DFT results

## ordered Sn0.5Ge0.5Se0.25S0.25Te0.5 [Pm], periodic 2/2 multilayer
rev-vdW-DF2 results
CBM effective mass: 0.32 m₀

## Ni7Sn2Si2 [P3m1], periodic 2/2 multilayer
DFT-PBEsol results
density of electronic states g(E) within roughly 0.4 eV on either side of the Fermi level: 0.599 states/eV per atom

## ordered In0.5Ga0.5Se, ultrathin sheet, bilayer, 0° twist, Se atop Se
DFT-HSE06 results
calculated min. direct gap: 2.071 eV

## Bi2Te3 (bismuth telluride), ultrathin sheet, bilayer, one layer rotated by 180°, Te over deeper-lying Te
r2SCAN+rVV10 results
interlayer binding energy of the bilayer: 0.282 J m-2

## Ge2N2O [Cmc21]
DFT-PBE results
CBM effective mass: 0.32 m₀

## CdSiSeTe2, sheet, two layers, parallel, Te over Si
rev-vdW-DF2 results
calculated bandgap: 0.00 eV

## Ga4PAsBiSb [Cm], periodic 2/2 multilayer
PET-OMat-S (machine-learned potential) results
volume per atom: 26.9 Å3/atom

## SnPbSi2Ge4 [P3m1], periodic 1/1 multilayer
PET-OMAD-S (machine-learned potential) results
bulk elastic modulus: 57 GPa

## CrFeCN [P3m1], periodic 4/4 multilayer
DFT-PBE results
remark: doubtful
maximum local spin moment: 2.091 Bohr magnetons

## FeCo2Mn [P4/mmm]
DFT-PBEsol results
remark: doubtful
volume per atom: 10.5 Å3/atom

## NaCl-type aluminum arsenide
DFT (LDA) results
E_form: -0.26 eV atom⁻¹
experiment: AlAs (F-43m): formation enthalpy = -27.8 kcal/mol (298 K)

## MnWSi2 [Amm2]
DFT-PBE results
density of electronic states g(E) within roughly 0.4 eV on either side of the Fermi level: 0.702 states/eV per atom

## ZrNBr (zirconium nitride bromide), ultrathin sheet, two monolayers in the same orientation, bromine above nitrogen
PBE+D3(BJ) results
interlayer binding energy of the bilayer: 0.303 J m-2

## MoS2 (molybdenum disulfide), ultrathin sheet, bilayer, 0° twist, S atop S
MS2 results
E_vac − E_CBM: 4.25 eV

## ordered Zr0.5Ti0.5CrN2 [P4/mmm], periodic 1/1 multilayer
DFT-PBEsol results
density of electronic states g(E) within roughly 0.4 eV on either side of the Fermi level: 0.412 states/eV per atom
spin polarization near the Fermi level: 14.55 %
maximum local spin moment: 2.424 Bohr magnetons

## Al2LaSbO6 [P4/mmm], periodic 1/1 multilayer
MACE-MPA-0 (machine-learned potential) results
Hill shear modulus: 107.6 GPa
VRH-averaged elastic modulus E: 269.5 GPa
VRH Poisson's ratio: 0.252
aggregate compressional wave velocity VP: 7.215 km s⁻¹
polycrystalline transverse sound velocity: 4.155 km s⁻¹
Debye temperature derived from elastic moduli: 618.8 K

## Zr2NiPtGe2 [P-4m2], periodic 2/2 multilayer
DFT-PBE results
calculated bandgap: 0.62 eV

## ordered GaSe0.5S0.5, ultrathin sheet, two monolayers stacked with a 180° twist, sulfur over hollow sites
HSE06@PBE results
remark: doubtful
ionization energy: 5.85 eV

## YGaN2 [P3m1]
PET-MAD-S 1.6 (machine-learned potential) results
volume per atom: 14.9 Å3/atom

## CuAgAl2Se4 [I-4], periodic 1/1 multilayer
PBE0+D3(BJ)-ATM results
calculated bandgap: 2.73 eV

## ordered Ta0.5Nb0.5O2F [P4/mmm], periodic 1/1 multilayer
SevenNet-l3i5 (machine-learned potential) results
Hill shear modulus: 81.71 GPa
VRH-averaged elastic modulus E: 211.4 GPa
stiffness matrix element C11: 338.7 GPa
stiffness matrix element C12: 223.7 GPa
stiffness matrix element C13: 29.07 GPa
stiffness matrix element C33: 331.3 GPa

## MoSe2 (molybdenum diselenide), ultrathin sheet, bilayer, 180° twist, Se on top of Se
HSE06@PBE results
E_vac − E_CBM: 3.54 eV

## NbWRe [Cmme], periodic 2/2 multilayer
DFT-r2SCAN results
density of electronic states g(E) within roughly 0.4 eV on either side of the Fermi level: 0.543 states/eV per atom

## CaCdCl4 [C2/m]
PBE+D3(BJ) results
average distance d_avg from Ca to the 6 nearest atoms: 2.734 Å